DFT results

Within GGA-PBE, In2PAs in P-4m2 is found to have a lowest optical phonon frequency at Γ (imaginary shown as negative) of 58.12 cm⁻¹.
Within AM05, SrAl4 in I4/mmm is found to have a lowest optical phonon frequency at Γ (imaginary shown as negative) of 73.27 cm⁻¹.
Within PET-OMAD-S (machine-learned potential), In6P2As3Sb in Cm is found to have a lowest optical phonon frequency at Γ (imaginary shown as negative) of 35.93 cm⁻¹.
Within DFT-LDA, Ge2SSe in Pmn2_1 is found to have a lowest optical phonon frequency at Γ (imaginary shown as negative) of 41.14 cm⁻¹.
iron selenide in P4/nmm (ε = +3% along [110], all other strain components zero) was studied in optB88-vdW (remark: doubtful), where its lowest optical phonon frequency at Γ (imaginary shown as negative) equals 139.2 cm⁻¹.
Within PET-OMat-S (machine-learned potential), GaVCSn in P3m1 is found to have a lowest optical phonon frequency at Γ (imaginary shown as negative) of 69.03 cm⁻¹.
lithium metagermanate in Cmc2_1 (+1% biaxial strain in (010), no Poisson relaxation) was studied in rigid-ion Morse (force field), where its lowest optical phonon frequency at Γ (imaginary shown as negative) equals 127.3 cm⁻¹.
Ce2ZrS6 in P-3m1 was studied in SevenNet-0 (machine-learned potential), where its lowest optical phonon frequency at Γ (imaginary shown as negative) equals 57.33 cm⁻¹.
Ta2NbN3 in P-6 was studied in PET-OMAD-S (machine-learned potential), where its lowest optical phonon frequency at Γ (imaginary shown as negative) equals 153.3 cm⁻¹.
Within revPBE, tin dioxide in P4_2/nmc is found to have a lowest optical phonon frequency at Γ (imaginary shown as negative) of 63.54 cm⁻¹.
Within GGA-PBE, AlGa3O6 in R3 (biaxial ε∥ = +1.5%, (0001) plane) is found to have a lowest optical phonon frequency at Γ (imaginary shown as negative) of 151.1 cm⁻¹, an ε∞ (isotropic average) of 4.225, an orientationally averaged refractive index in the long-wavelength limit of 2.055 and an optical birefringence (extraordinary minus ordinary) of -0.042.
In4P2AsSb in P-4m2 (+1.5% biaxial strain in (001), no Poisson relaxation) was studied in MACE-MPA-0 (machine-learned potential), where its lowest optical phonon frequency at Γ (imaginary shown as negative) equals 48.11 cm⁻¹.
Within PET-MAD-S 1.6 (machine-learned potential), CdZnSe2 in P3m1 (biaxial ε∥ = +0.5%, (0001) plane) is found to have a lowest optical phonon frequency at Γ (imaginary shown as negative) of 44.58 cm⁻¹.
Within r²SCAN, Cd4TeS3 in P-43m is found to have a lowest optical phonon frequency at Γ (imaginary shown as negative) of 46.22 cm⁻¹.
InScNP in P3m1 (biaxial ε∥ = +0.75%, (0001) plane) was studied in PET-OMAD-S (machine-learned potential), where its lowest optical phonon frequency at Γ (imaginary shown as negative) equals 94.36 cm⁻¹.
GaAl3N4 in P-4m2 (biaxial ε∥ = -3.6%, (110) plane) was studied in GGA-PBEsol, where its lowest optical phonon frequency at Γ (imaginary shown as negative) equals 183.3 cm⁻¹.
WPt in Pmma was studied in SevenNet-l3i5 (machine-learned potential), where its lowest optical phonon frequency at Γ (imaginary shown as negative) equals 45.65 cm⁻¹.
alpha-cobalt in P6_3/mmc (biaxial ε∥ = +1.2%, (0001) plane) was studied in PET-OMat-S (machine-learned potential), where its lowest optical phonon frequency at Γ (imaginary shown as negative) equals 150.8 cm⁻¹.
MgZnGeSb2 in P-6m2 was studied in PET-MAD-S 1.6 (machine-learned potential), where its lowest optical phonon frequency at Γ (imaginary shown as negative) equals 16.22 cm⁻¹.
Within GGA-PBEsol, spinel CdRh2O4 is found to have a lowest optical phonon frequency at Γ (imaginary shown as negative) of 118.0 cm⁻¹ and an optical birefringence (extraordinary minus ordinary) of 0.000.
Within r²SCAN, GaScO3 in R-3c is found to have a lowest optical phonon frequency at Γ (imaginary shown as negative) of -89.24 cm⁻¹.
HfZrSe4 in I-4m2 (+3% uniaxial strain along [001], other dimensions held) was studied in PET-OMat-S+D3(BJ) (machine-learned potential), where its lowest optical phonon frequency at Γ (imaginary shown as negative) equals 38.29 cm⁻¹.
KIn2CAs in P4mm was studied in GGA-PBE, where its lowest optical phonon frequency at Γ (imaginary shown as negative) equals 56.81 cm⁻¹.
InGaBi2 in P4/mmm was studied in SevenNet-0 (machine-learned potential), where its lowest optical phonon frequency at Γ (imaginary shown as negative) equals 11.76 cm⁻¹.